DFT results

Compound  Functional  Remark  Result
Cu$_3$Au(111)/rock salt-type lithium fluoride (001) stack  r2SCAN+rVV10  this method failed a lab check: a work of adhesion's change between two substrates  interface separation energy 0.370 J/m2; work of adhesion (capped at twice the metal surface energy) 0.375 J/m2; equilibrium contact angle 140 °
orthorhombic rubidium trisulfide (100)/cubic silicon(110), coincidence cell 4  r2SCAN+rVV10  -  work of separation per unit area 0.883 J/m2; d$_{min}$ (film–substrate) 2.20 Å; interface dipole barrier -0.349 eV
hexagonal Sc$_5$Ge$_3$(10-11)/orthorhombic tin monosulfide (100)  r2SCAN+rVV10  this method failed a lab check: work of separation  work of separation per unit area 1.52 J/m2
P63/m Nb3Se4(10-10) on P21212 Pd7Se4(100)  r2SCAN+rVV10  -  work of separation per unit area 1.73 J/m2; d$_{min}$ (film–substrate) 2.49 Å; work function of Nb$_3$Se$_4$ minus that of Pd$_7$Se$_4$ -1.01 eV
cubic LaMg(100)/cubic scandium dodecaboride (100)  r2SCAN+rVV10  -  work of separation per unit area 3.28 J/m2; d$_{min}$ (film–substrate) 2.44 Å; work function of LaMg minus that of ScB$_{12}$ -2.53 eV
AuCu3-type TmIn$_3$(111)/fcc palladium(111)  r2SCAN+rVV10  -  work of separation per unit area 3.46 J/m2; d$_{min}$ (film–substrate) 2.48 Å; work function of TmIn$_3$ minus that of Pd -1.20 eV
orthorhombic AlGaN$_2$(100) [wurtzite (11-20)]/tetragonal Si$_3$Ge(112) [diamond structure (110)]  r2SCAN+rVV10  -  work of separation per unit area 2.36 J/m2; d$_{min}$ (film–substrate) 1.78 Å; interface dipole barrier -0.565 eV
orthorhombic InGaN$_2$(010) [wurtzite (10-10)]/hexagonal tungsten diselenide (0001)  r2SCAN+rVV10  -  work of separation per unit area 0.601 J/m2; d$_{min}$ (film–substrate) 2.88 Å; interface dipole barrier 0.670 eV
tetragonal tin monoxide (001)/tetragonal copper zinc germanium selenide (001)  r2SCAN+rVV10  -  work of separation per unit area 0.617 J/m2; d$_{min}$ (film–substrate) 2.63 Å; interface dipole barrier -0.531 eV
tetragonal yttrium disilicide (001)/hexagonal Sc$_5$Ge$_3$(0001), coincidence cell 4  r2SCAN+rVV10  -  work of separation per unit area 2.60 J/m2; d$_{min}$ (film–substrate) 2.41 Å; work function of YSi$_2$ minus that of Sc$_5$Ge$_3$ 2.13 eV
F-43m ZnSe(110) on Fm-3m K2Se(110)  r2SCAN+rVV10  -  work of separation per unit area 0.554 J/m2; d$_{min}$ (film–substrate) 2.48 Å; interface dipole barrier 2.35 eV
rhombohedral RbPrSe$_2$(0001)/monoclinic Ba$_2$Bi$_2$O$_5$(10-1)  r2SCAN+rVV10  -  work of separation per unit area 0.670 J/m2; d$_{min}$ (film–substrate) 2.84 Å; interface dipole barrier -1.48 eV
wurtzite-derived Mg$_2$PN$_3$(100)/orthorhombic As$_2$SO$_6$(001)  r2SCAN+rVV10  -  work of separation per unit area 1.15 J/m2; d$_{min}$ (film–substrate) 1.84 Å; interface dipole barrier -1.99 eV
P6322 CaTa4O11(10-12) on P-43m Cu3TaTe4(110)  r2SCAN+rVV10  -  work of separation per unit area 0.750 J/m2; d$_{min}$ (film–substrate) 1.95 Å; interface dipole barrier 0.399 eV
rhombohedral KYS$_2$(10-14)/cubic strontium titanate (110)  r2SCAN+rVV10  -  work of separation per unit area 0.753 J/m2; d$_{min}$ (film–substrate) 2.25 Å; interface dipole barrier -0.0901 eV
β-BaCu$_4$S$_3$(011)/cubic germanium(110)  r2SCAN+rVV10  -  work of separation per unit area 1.17 J/m2; d$_{min}$ (film–substrate) 2.28 Å; interface dipole barrier -0.772 eV
α-Ge$_3$N$_4$(10-10)/zinc-blende zinc telluride (110)  r2SCAN+rVV10  -  work of separation per unit area 1.01 J/m2; d$_{min}$ (film–substrate) 1.97 Å; interface dipole barrier -0.716 eV
cubic TiRu(100)/cubic barium telluride (100)  r2SCAN+rVV10  this method failed a lab check: work of separation  work of separation per unit area 1.54 J/m2
cubic titanium nitride (100)/monoclinic SrGa$_4$O$_7$(100)  r2SCAN+rVV10  this method failed a lab check: work of separation  work of separation per unit area 2.07 J/m2
I4/mmm Bi2O2Se(112) on P63/mmc MoSe2(0001)  r2SCAN+rVV10  -  work of separation per unit area 0.381 J/m2; d$_{min}$ (film–substrate) 3.35 Å; interface dipole barrier -0.0720 eV
cubic FeNi$_3$(100)/rhombohedral alumina(01-12), coincidence cell 2  r2SCAN+rVV10  this method failed a lab check: work of separation  work of separation per unit area 1.97 J/m2
Im-3m Cr(100) on Im-3m Ta(100)  r2SCAN+rVV10  -  work of separation per unit area 3.39 J/m2; d$_{min}$ (film–substrate) 2.40 Å; work function of Cr minus that of Ta -0.134 eV
cubic scandium monosulfide (100)/FeB-type zirconium monogermanide (010)  r2SCAN+rVV10  -  work of separation per unit area 1.48 J/m2; d$_{min}$ (film–substrate) 2.71 Å; work function of ScS minus that of ZrGe -0.615 eV
P4/nmm WO3(001) on P-421m AgYTe2(001)  r2SCAN+rVV10  -  work of separation per unit area 0.901 J/m2; d$_{min}$ (film–substrate) 2.37 Å; interface dipole barrier 1.91 eV
cobalt(0001)/rock salt-type sodium chloride (001) stack  r2SCAN+rVV10  this method failed a lab check: a work of adhesion's change between two substrates  interface separation energy 0.430 J/m2; work of adhesion (capped at twice the metal surface energy) 0.432 J/m2; equilibrium contact angle 146 °
Rh(001) on Li2CO3(001) (zabuyelite structure)  r2SCAN+rVV10  this method failed a lab check: a work of adhesion's change between two substrates  interface separation energy 0.530 J/m2; work of adhesion (capped at twice the metal surface energy) 0.526 J/m2; equilibrium contact angle 146 °
trigonal tantalum hemicarbide (01-11)/orthorhombic BaAg$_2$(011)  r2SCAN+rVV10  -  work of separation per unit area 1.84 J/m2; d$_{min}$ (film–substrate) 2.70 Å; work function of Ta$_2$C minus that of BaAg$_2$ 2.20 eV
cubic aluminum phosphide (110)/cubic strontium titanate (100), coincidence cell 4  r2SCAN+rVV10  -  work of separation per unit area 1.21 J/m2; d$_{min}$ (film–substrate) 1.76 Å; interface dipole barrier 1.59 eV
tetragonal krypton difluoride (112)/hexagonal tungsten diselenide (0001)  r2SCAN+rVV10  -  work of separation per unit area 0.187 J/m2; d$_{min}$ (film–substrate) 2.88 Å; interface dipole barrier 1.00 eV
orthorhombic Sr$_2$PdO$_3$(001)/cubic silicon(110)  r2SCAN+rVV10  -  work of separation per unit area 1.08 J/m2; d$_{min}$ (film–substrate) 1.62 Å; interface dipole barrier -2.46 eV
antiperovskite Sr$_3$BiN(110)/trigonal BaMg$_2$P$_2$(0001)  r2SCAN+rVV10  -  work of separation per unit area 1.00 J/m2; d$_{min}$ (film–substrate) 2.03 Å; interface dipole barrier -1.29 eV
tetragonal scandium vanadate (101)/tetragonal AlGaAs$_2$(112) [zincblende (110)]  r2SCAN+rVV10  -  work of separation per unit area 0.649 J/m2; d$_{min}$ (film–substrate) 1.83 Å; interface dipole barrier -0.932 eV